Computed values

When palmierite-type Ba3Nb2O8 (R-3m) is calculated with r2SCAN with the gap of HSE06, with independent particles, the largest principal refractive index in the long-wavelength limit is 1.93 and the single-oscillator energy E0 is 9.9 eV.
We ran PBEsol, with independent particles on rutile ruthenium dioxide (gap: HSE06) and found that its thickness for OD 3 at 193 nm is 87 nm, its n (film, λ = 193 nm) is 2.25 and its extinction coefficient k of the film at 193 nm is 1.20.
We ran r2SCAN+U on LaCrAsO6 (Cc) and found that its ΔHf is -2.42 eV per atom.
When the (102) surface of Ba1 F1 Sb1 Zn1 (P4/nmm) is calculated with DFT-r2SCAN, the surface energy γ is 0.40 J m-2.
We ran DFT-r2SCAN on K1 O7 Sb1 Zn4 (P6_3mc) and found that its ΔHf is -1.70 eV per atom.
We ran DFT-r2SCAN on olivine-type calcium orthogermanate and found that its compression modulus is 93 GPa.
When O7 W2 Y2 (C2/m) is calculated with r2SCAN+U, the calculated smallest valence-to-conduction band separation at the same k-point is 1.50 eV and the calculated band gap in the presence of spin-orbit coupling is 1.31 eV.
When P1 Re4 Zr9 (P6_3/mmc) is calculated with r2SCAN, for the best-conducting or the mean polarisation (remark: above a zero of ε1 at 0.56 eV that is too damped to count), the energy ħω_pl of the lowest plasma resonance (highest-conductivity or mean polarisation) is 19.37 eV.